First-principles data

According to DFT-HSE06, neutral V_{Al} in Ruddlesden-Popper SrGd2Al2O7 (calculated in a cell of 48 atoms) (remark: doubtful) has a theoretical largest gap near EF of 4.716 eV, a theoretical HOMO-LUMO gap of 0.321 eV, a total spin moment ms of the cell of 53 μ_B and a maximum spin magnetic moment on a single atom of 6.936 μ_B.